Calculated properties

r2SCAN-D4//ωB97X-D3(BJ) run on gas-phase ion-pair formation e⁻ + Cu(MeCp)2 → Cu(MeCp)⁺ + MeCp⁻ + e⁻ (remark: not checked against measurements) finished: thermodynamic threshold energy at 0 K = 8.11 eV